Calculated properties

α-Al2O3 (space group R-3c), Ge on Al's site, charge -3, Ge relaxed off the site; r²SCAN + T-matrix (remark: not checked against measurements; the defect's scattering is probably a little low; a charged defect's resonance can depend on the cell's size); lowest phonon scattering resonance frequency (sharp or broad) from phase-shift analysis: 3.0 THz